Calculations on a surface Ti atom (bonded to 8 Si, and to N of the adsorbate; 0.1 Å above the adsorbate-free surface's top heavy atom) beside intact adsorbed MeNH2 on TiSi2(001) (Strukturbericht C54, clean surface) (adsorbed at a surface density of 0.64 × 10¹⁴ per cm²) with r2SCAN+rVV10 (remark: the thin slab distorts; the surface is metastable, as it has a lower form) yield a length of the shortest titanium–silicon bond of 2.58 angstrom, a longest Ti–Si bond length of 2.92 angstrom and a surface–adsorbate Ti–N bond length of 2.24 angstrom.